Q: What does r2SCAN ΔSCF on r2SCAN+rVV10 geometries give for a surface C atom (bonded to 3 H, and to C of the adsorbate; 1.3 Å below the adsorbate-free surface's top heavy atom) beside reacted trifluoroacetylacetone (enol) (turned into C6H8F3O2 (with CH3 from the slab, on Si)) on silylated SiO2 (α-cristobalite, (101) face) with 2.4 –OSi(CH₃)₃ and 2.4 residual OH per nm² (adsorbate coverage of 0.61 per nm²) (remark: its lab check passed, but had no case like this; one of several forms of this termination; other products may be lower)?
A: The C 1s binding energy (referenced to the vacuum level of the adsorbate-free surface, calibrated to one measured line) is 289.36 eV.